Computed values

* hexagonal Mn₃Ge (#194): PET-OMat-S (machine-learned potential) lowest ω_opt(Γ) (< 0 if imaginary) 104.5 cm^-1
* calcium aluminum telluride Ca₃Al₂Te₆ (#146): r²SCAN lowest ω_opt(Γ) (< 0 if imaginary) 21.74 cm^-1
* ordered In₀.₆Al₀.₄As (#160), under 1 GPa pressure: GGA-PBEsol lowest ω_opt(Γ) (< 0 if imaginary) 32.31 cm^-1
* Ni-Pt compound NiPt (#166): GGA-PBEsol lowest ω_opt(Γ) (< 0 if imaginary) 56.01 cm^-1
* cesium palladium hydride Cs₂PdH₂ (#139): PET-OMat-S (machine-learned potential) lowest ω_opt(Γ) (< 0 if imaginary) 25.85 cm^-1
* TaMo8 (I4/mmm), +0.75% shear strain between [001] and [100]: r²SCAN lowest ω_opt(Γ) (< 0 if imaginary) 126.8 cm^-1
* Hf-V-Sn compound HfV₅Sn₂ (#115): PET-OMat-S (machine-learned potential) lowest ω_opt(Γ) (< 0 if imaginary) 75.98 cm^-1
* ordered In₀.₈Ga₀.₂P (#82): MACE-MPA-0 (machine-learned potential) lowest ω_opt(Γ) (< 0 if imaginary) 75.11 cm^-1
* CsNbO3 (R3m): HSE lowest ω_opt(Γ) (< 0 if imaginary) 147.7 cm^-1
* La₂SeF₂Cl₂ (#166), uniaxial strain ∥ [1-100]: +2.4%: HSE06+D3(BJ) lowest ω_opt(Γ) (< 0 if imaginary) 58.11 cm^-1
* ZrPtNiZn (I-4m2): PET-OMat-S (machine-learned potential) lowest ω_opt(Γ) (< 0 if imaginary) 80.82 cm^-1
* potassium carbide KC (#189): r²SCAN lowest ω_opt(Γ) (< 0 if imaginary) 32.78 cm^-1, average ε_∞ 2.550, static refractive index n(0) averaged over directions 1.597, extraordinary minus ordinary refractive index 0.102
* ordered Ga₀.₂Al₀.₈P₀.₂As₀.₈ (#44), under 3 GPa pressure: r²SCAN lowest ω_opt(Γ) (< 0 if imaginary) 78.64 cm^-1, average ε_∞ 8.390, static refractive index n(0) averaged over directions 2.897
* MgBe₅S₂Te₄ (#156), +3% strain along [0001], no Poisson relaxation: r²SCAN lowest ω_opt(Γ) (< 0 if imaginary) 34.98 cm^-1
* SrInFeF6 (P3m1): r²SCAN lowest ω_opt(Γ) (< 0 if imaginary) -91.80 cm^-1
* zirconium copper aluminum germanide Zr₃CuAl₃Ge₂ (#189): PET-MAD-S 1.6 (machine-learned potential) lowest ω_opt(Γ) (< 0 if imaginary) 106.9 cm^-1
* NaLiMgTe2 (P3m1): PET-OMat-S (machine-learned potential) lowest ω_opt(Γ) (< 0 if imaginary) 53.83 cm^-1
* gallium telluride Ga₂Te₅ (#87), +3.6% [001]/[110] shear strain: r²SCAN lowest ω_opt(Γ) (< 0 if imaginary) 65.82 cm^-1, average ε_∞ 12.11, static refractive index n(0) averaged over directions 3.480
* Zn5S3SeTe (R3m), +3% biaxial strain in the (10-10) plane: GGA-PBEsol lowest ω_opt(Γ) (< 0 if imaginary) 35.66 cm^-1
* Ti₂HfCN₂ (#44): GGA-PBEsol lowest ω_opt(Γ) (< 0 if imaginary) 191.2 cm^-1, electron-phonon interaction constant lambda 0.529, mean free path of electrons at 300 K 5.640 nm
* sodium lithium rhodium hydride Na₂LiRhH₆ (#164), biaxial ε_∥ = +1.6%, (0001) plane: PET-MAD-S 1.6 (machine-learned potential) lowest ω_opt(Γ) (< 0 if imaginary) -176.7 cm^-1
* Ti-Nb-Al compound TiNbAl₂ (#225): LDA lowest ω_opt(Γ) (< 0 if imaginary) 154.2 cm^-1
* aluminum telluride AlTe (#164): rVV10 lowest ω_opt(Γ) (< 0 if imaginary) 48.86 cm^-1
* ordered BeSiP₁.₅Sb₀.₅ (#5): GGA-PBEsol lowest ω_opt(Γ) (< 0 if imaginary) 128.4 cm^-1